Computed values

Task: estimate the r2SCAN+rVV10 result for the reaction W-O + NH3 → W-NH2 + H-O of one molecule with one W-O bond in amorphous-phase WO3 (lowest of all such bonds tested) (remark: barely checked against measurements; a learned potential made the glass; its cells are open ones, with large voids; probably about 0.2 eV too low, to judge by coupled cluster on molecules; the search is unsure in glasses with a metal).
Answer: transition-state energy (relative to the free gas and the empty glass) -0.68 eV

Q: What does PBE0-D3(BJ) on r2SCAN+rVV10 geometries give for the reaction Si-O + NH3 → Si-NH2 + H-O of one molecule with one Si-O bond in amorphous Y2Si2O7 (at one 1.67 Å bond picked as typical, with the attacked Si bonded to 4 O, and the leaving O to 2 Si at an angle of 123° to the bond) (remark: barely checked against measurements; a learned potential made the glass; other bonds change too; probably about 0.2 eV too low, to judge by coupled cluster on molecules; the search is unsure in glasses with a metal)?
A: The transition-state energy (relative to the free gas and the empty glass) is 2.60 eV.